Computed values

Calculations on an O atom (bonded to 1 Ga and 3 Zn; 3.65 Å from the defect) at interstitial H (charge +1; as a hydroxyl; nearest metals Zn at 2.3 Å, Ga at 2.4 Å, Zn at 2.5 Å, Ga at 2.6 Å and Zn at 3.1 Å) in a-In–Ga–Zn–O with cation ratio In:Ga:Zn = 1:1:4 with LAK on r2SCAN geometries (remark: such values missed their lab check; a learned potential made the glass; includes a lasting rearrangement of the glass) yield a ¹⁷O QCC (C_Q) of -2.09 MHz.
With LAK on r2SCAN geometries, we obtain for an O atom (bonded to 3 In at 2.08 to 2.15 Å) in a-In–Ga–Zn–O with cation ratio In:Ga:Zn = 3:2:1 (quenched, defect-free, sample ID 6) (remark: such values missed their lab check; a learned potential made the glass) a ¹⁷O QCC (C_Q) of 4.63 MHz.
Calculations on an O atom (bonded to 4 In; 3.13 Å from the defect) (the lower in coupling of 2 such) at interstitial H (charge -1; as a hydroxyl; nearest metals In at 2.5 Å, In at 2.6 Å, In at 2.7 Å, In at 2.9 Å and In at 3.0 Å) in amorphous In2O3 with DFT (r2SCAN) (remark: such values missed their lab check; a learned potential made the glass; it may ionize in a larger cell; metals trap two of the electrons, and in HSE06 such forms are almost never as stable as charge +1) yield a ¹⁷O QCC (C_Q) of -2.87 MHz and an asymmetry parameter η of the electric field gradient tensor of 0.74.
Calculations on an O atom (bonded to 3 Ga; 3.50 Å from the defect) at an O vacancy (charge +2; the missing O was bonded to 3 Ga; nearest metals Ga at 1.8 Å, Ga at 2.5 Å, Ga at 2.5 Å, Ga at 2.5 Å and Ga at 3.1 Å) in a-Ga$_{2}$O$_{3}$ with DFT (r2SCAN) (remark: such values missed their lab check; a learned potential made the glass; includes a lasting rearrangement of the glass) yield a ¹⁷O QCC (C_Q) of 4.12 MHz and an asymmetry parameter η of the electric field gradient tensor of 0.51.
Calculations on an O atom (bonded to 4 In at 2.07 to 2.39 Å) in amorphous In-Ga-O with In:Ga = 2:1 (quenched, defect-free, sample ID 8) with r2SCAN with semicore states (remark: such values missed their lab check; a learned potential made the glass) yield a ¹⁷O QCC (C_Q) of 1.00 MHz.
Calculations on an O atom (bonded to 4 In; 3.38 Å from the defect) at interstitial H (charge -1; as a hydroxyl; nearest metals In at 2.7 Å, In at 2.8 Å, Zn at 2.9 Å, In at 3.2 Å and In at 3.3 Å) in a-In–Ga–Zn–O with cation ratio In:Ga:Zn = 10:1:1 with HSE06 on r2SCAN geometries (remark: such values missed their lab check; a learned potential made the glass; it may ionize in a larger cell; metals trap two of the electrons, and in HSE06 such forms are almost never as stable as charge +1) yield a ¹⁷O QCC (C_Q) of -2.40 MHz.
Calculations on an O atom (bonded to 1 In and 2 Ga; 3.11 Å from the defect) at interstitial H (charge +1; as a hydroxyl; nearest metals Ga at 2.3 Å, Ga at 2.4 Å, Ga at 2.7 Å, Ga at 3.0 Å and Ga at 3.0 Å) in amorphous In-Ga-Zn oxide (In:Ga:Zn = 1:4:1) with LAK on r2SCAN geometries (remark: such values missed their lab check; a learned potential made the glass) yield a ¹⁷O QCC (C_Q) of 2.71 MHz.
With LAK on r2SCAN geometries, we obtain for an O atom (bonded to 3 Ga; 1.77 Å from the defect) at interstitial H (charge -1; as a hydroxyl; nearest metals Ga at 2.3 Å, Ga at 2.5 Å, In at 2.6 Å, Ga at 2.6 Å and In at 2.9 Å) in amorphous In-Ga oxide (In:Ga = 1:1) (remark: such values missed their lab check; a learned potential made the glass; metals trap two of the electrons, and in HSE06 such forms are almost never as stable as charge +1; includes a lasting rearrangement of the glass) a ¹⁷O QCC (C_Q) of 3.74 MHz.
Calculations on an O atom (bonded to 1 In, 1 Ga and 2 Zn at 1.86 to 2.18 Å) in amorphous In-Ga-Zn oxide (In:Ga:Zn = 1:3:6) (defect-free, quenched sample 7) with LAK on r2SCAN geometries (remark: such values missed their lab check; a learned potential made the glass) yield a ¹⁷O QCC (C_Q) of 2.48 MHz.
With LAK on r2SCAN geometries, we obtain for an O atom (bonded to 1 In, 1 Ga and 1 Zn; to 1 In, 1 Ga and 2 Zn without the defect; 1.76 Å from the defect) at interstitial H (charge -1; as a hydroxyl; nearest metals Zn at 2.3 Å, Zn at 2.4 Å, Zn at 2.5 Å, In at 2.9 Å and Zn at 2.9 Å) in a-In–Ga–Zn–O with cation ratio In:Ga:Zn = 5:1:6 (remark: such values missed their lab check; a learned potential made the glass; it may ionize in a larger cell; metals trap two of the electrons, and in HSE06 such forms are almost never as stable as charge +1; includes a lasting rearrangement of the glass) a ¹⁷O QCC (C_Q) of 4.65 MHz.
With LAK on r2SCAN geometries, we obtain for an O atom (bonded to 1 Ga and 3 Zn at 1.88 to 2.08 Å) (the lower in coupling of 2 such) in amorphous Ga-Zn-O with Ga:Zn = 1:5 (quenched, defect-free, sample ID 5) (remark: such values missed their lab check; a learned potential made the glass) a ¹⁷O QCC (C_Q) of -2.27 MHz.
With HSE06 on r2SCAN geometries, we obtain for an O atom (bonded to 1 In, 1 Ga and 2 Zn; 2.86 Å from the defect) at an O vacancy holding two H (charge +2; as one H on metal and a hydroxyl; the missing O was bonded to 3 In and 1 Zn; nearest metals In at 2.1 Å, In at 2.3 Å, Zn at 2.3 Å, In at 2.6 Å and Ga at 3.3 Å) in a-In–Ga–Zn–O with cation ratio In:Ga:Zn = 4:1:1 (remark: such values missed their lab check; a learned potential made the glass) a ¹⁷O QCC (C_Q) of 4.07 MHz.
With LAK on r2SCAN geometries, we obtain for an O atom (bonded to 1 In and 3 Zn; 2.44 Å from the defect) at an O vacancy with one H 2.2 Å away (charge -1; as H on metal; the missing O was bonded to 4 Zn; the metals nearest to the vacant site are Zn at 1.6 Å, Zn at 1.6 Å, Zn at 1.9 Å, Zn at 2.3 Å and Zn at 3.4 Å) in amorphous In-Zn oxide (In:Zn = 1:5) (remark: such values missed their lab check; a learned potential made the glass; it may ionize in a larger cell; metals trap two of the electrons, and in HSE06 such forms are almost never as stable as charge +1) a ¹⁷O QCC (C_Q) of 2.65 MHz.
Calculations on an O atom (bonded to 1 In, 1 Ga and 2 Zn at 1.97 to 2.28 Å) in a-In–Ga–Zn–O with cation ratio In:Ga:Zn = 2:3:1 (quenched, defect-free, sample ID 6) with r2SCAN with semicore states (remark: such values missed their lab check; a learned potential made the glass) yield a ¹⁷O QCC (C_Q) of -2.93 MHz.
With r2SCAN with semicore states, we obtain for an O atom (bonded to 1 In and 2 Ga at 1.79 to 2.12 Å) in amorphous In-Ga-O with In:Ga = 1:5 (quenched, defect-free, sample ID 4) (remark: such values missed their lab check; a learned potential made the glass) a ¹⁷O QCC (C_Q) of 5.29 MHz.
With LAK on r2SCAN geometries, we obtain for an O atom (bonded to 1 In and 3 Zn; 2.94 Å from the defect) at an O vacancy holding two H (charge +2; as one H on metal and a hydroxyl; the missing O was bonded to 4 Zn; nearest metals Zn at 1.9 Å, Zn at 1.9 Å, Zn at 2.1 Å, Zn at 3.2 Å and Zn at 3.4 Å) in amorphous In-Zn-O with In:Zn = 1:3 (remark: such values missed their lab check; a learned potential made the glass) a ¹⁷O QCC (C_Q) of 2.93 MHz.
Calculations on an O atom (bonded to 3 In; 2.66 Å from the defect) at interstitial H (charge -1; as H on metal; nearest metals In at 1.9 Å, In at 2.2 Å, Ga at 2.8 Å, Zn at 2.9 Å and In at 2.9 Å) in a-In–Ga–Zn–O with cation ratio In:Ga:Zn = 3:1:1 with DFT (r2SCAN) (remark: such values missed their lab check; a learned potential made the glass; usually not the lowest form at this charge) yield a ¹⁷O QCC (C_Q) of 4.75 MHz and an asymmetry parameter η of the electric field gradient tensor of 0.36.
Calculations on an O atom (bonded to 1 In, 1 Ga and 2 Zn; 2.69 Å from the defect) at an O vacancy holding one H (charge +1; as H on metal; the missing O was bonded to 2 In and 2 Zn; nearest metals Zn at 1.8 Å, In at 2.2 Å, In at 2.2 Å, Zn at 2.9 Å and Zn at 3.5 Å) in a-In–Ga–Zn–O with cation ratio In:Ga:Zn = 5:1:3 with DFT (r2SCAN) (remark: such values missed their lab check; a learned potential made the glass) yield a ¹⁷O QCC (C_Q) of 1.84 MHz and an asymmetry parameter η of the electric field gradient tensor of 0.85.
Calculations on an O atom (bonded to 2 Ga and 1 Zn; 3.13 Å from the defect) at an O vacancy (charge +2; the missing O was bonded to 3 Ga and 1 Zn; nearest metals Zn at 2.3 Å, Ga at 2.4 Å, Ga at 2.5 Å, Ga at 2.6 Å and Ga at 3.2 Å) in amorphous Ga-Zn oxide (Ga:Zn = 5:1) with LAK on r2SCAN geometries (remark: such values missed their lab check; a learned potential made the glass; includes a lasting rearrangement of the glass) yield a ¹⁷O QCC (C_Q) of 5.28 MHz.
Calculations on an O atom (bonded to 1 Ga and 2 Zn; 3.90 Å from the defect) at interstitial H (charge -1; as a hydroxyl; nearest metals Zn at 2.4 Å, Zn at 2.5 Å, Zn at 2.5 Å, Ga at 2.5 Å and Zn at 2.9 Å) in a-In–Ga–Zn–O with cation ratio In:Ga:Zn = 1:1:2 with LAK on r2SCAN geometries (remark: such values missed their lab check; a learned potential made the glass; it may ionize in a larger cell; metals trap two of the electrons, and in HSE06 such forms are almost never as stable as charge +1) yield a ¹⁷O QCC (C_Q) of 3.80 MHz.
With LAK on r2SCAN geometries, we obtain for an O atom (bonded to 3 Ga; 2.70 Å from the defect) at an O vacancy (charge +2; the missing O was bonded to 1 In and 2 Ga; nearest metals Ga at 2.1 Å, Ga at 2.3 Å, In at 3.2 Å, In at 3.4 Å and Ga at 3.5 Å) in a-In–Ga–Zn–O with cation ratio In:Ga:Zn = 1:2:1 (remark: such values missed their lab check; a learned potential made the glass; the structure isn't a minimum in HSE06; includes a lasting rearrangement of the glass; the sign means little, as η is near 1) a ¹⁷O QCC (C_Q) of -4.33 MHz.
Calculations on an O atom (of a hydroxyl; neighbours Zn at 2.04 Å (which has 4 O), Zn at 2.08 Å (4 O), Zn at 2.15 Å (4 O); H at 0.983 Å; 0.98 Å from the defect) at interstitial H (charge +1; as a hydroxyl; nearest metals Zn at 2.4 Å, Zn at 2.5 Å, Zn at 2.5 Å, Ga at 3.0 Å and Zn at 3.0 Å) in amorphous Ga-Zn-O with Ga:Zn = 1:1 with DFT (r2SCAN) (remark: such values missed their lab check; a learned potential made the glass) yield a ¹⁷O QCC (C_Q) of -4.75 MHz and an asymmetry parameter η of the electric field gradient tensor of 0.53.
With HSE06 on r2SCAN geometries, we obtain for an O atom (bonded to 1 In and 3 Zn; 3.28 Å from the defect) at an O vacancy holding one H (charge +1; as H on metal; the missing O was bonded to 1 In and 2 Zn; nearest metals Zn at 1.7 Å, Zn at 1.9 Å, In at 2.2 Å, Zn at 3.3 Å and Zn at 3.5 Å) in amorphous In-Zn-O with In:Zn = 1:1 (remark: such values missed their lab check; a learned potential made the glass) a ¹⁷O QCC (C_Q) of -2.68 MHz.
With LAK on r2SCAN geometries, we obtain for an O atom (bonded to 2 In, 1 Ga and 1 Zn; 3.99 Å from the defect) at an O vacancy holding one H (charge +1; as H on metal; the missing O was bonded to 3 In; nearest metals In at 2.1 Å, In at 2.2 Å, In at 2.6 Å, Ga at 2.7 Å and Ga at 3.2 Å) in a-In–Ga–Zn–O with cation ratio In:Ga:Zn = 2:1:3 (remark: such values missed their lab check; a learned potential made the glass; the sign means little, as η is near 1) a ¹⁷O QCC (C_Q) of 1.66 MHz.